Simulation summary

r2SCAN, with a core hole predicts that NiRhP (P-62m) has a site-averaged nickel 2p3/2 XPS binding energy calculated with a core hole of 852.88 eV and a largest Ni 2p3/2 core-level shift between any two sites of 0.00 eV.
r2SCAN, with a core hole gives C15 LaNi2 (Fd-3m) (element: Ni) a site-averaged nickel 2p3/2 XPS binding energy calculated with a core hole of 852.40 eV and a largest Ni 2p3/2 core-level shift between any two sites of 0.00 eV.
r2SCAN, with a core hole predicts that NiRuIr2 (I4/mmm) (element: Ni) has a site-averaged nickel 2p3/2 XPS binding energy calculated with a core hole of 852.29 eV and a largest Ni 2p3/2 core-level shift between any two sites of 0.00 eV.
r2SCAN, with a core hole gives La3NiN3 (P4/mmm) (element: Ni) a site-averaged nickel 2p3/2 XPS binding energy calculated with a core hole of 852.13 eV and a largest Ni 2p3/2 core-level shift between any two sites of 0.00 eV.
r2SCAN, with a core hole gives LaNi (Cmcm) (element: Ni) a site-averaged nickel 2p3/2 XPS binding energy calculated with a core hole of 852.32 eV and a largest Ni 2p3/2 core-level shift between any two sites of 0.00 eV.
r2SCAN, with a core hole predicts that LaNiP (P63/mmc) (element: Ni) has a site-averaged nickel 2p3/2 XPS binding energy calculated with a core hole of 852.47 eV and a largest Ni 2p3/2 core-level shift between any two sites of 0.00 eV.
r2SCAN, with a core hole predicts that Ni3GeTe2 (P63/mmc) (element: Ni) has a site-averaged nickel 2p3/2 XPS binding energy calculated with a core hole of 852.59 eV and a largest Ni 2p3/2 core-level shift between any two sites of 0.64 eV.
r2SCAN, with a core hole gives BaNi2P2 (I4/mmm) (element: Ni) a site-averaged nickel 2p3/2 XPS binding energy calculated with a core hole of 852.84 eV and a largest Ni 2p3/2 core-level shift between any two sites of 0.00 eV.